Calculated properties

When hexagonal MoSSe (P63mc) is calculated with DFT (LDA), the lowest optical phonon at the zone centre (negative if imaginary) is 31.84 cm⁻¹. When rock-salt ZrN (Fm-3m) (-1.6% uniaxial strain along [110]) is calculated with DFT-PBEsol, the lowest optical phonon at the zone centre (negative if imaginary) is 495.7 cm⁻¹. When trigonal AsIn3NP (P3m1) is calculated with DFT-PBEsol, the lowest optical phonon at the zone centre (negative if imaginary) is 36.97 cm⁻¹. When hexagonal N2Te (P63/mmc) (at the lattice parameters of WN2) is calculated with PET-OMat-S (machine-learned potential), the lowest optical phonon at the zone centre (negative if imaginary) is -121.7 cm⁻¹.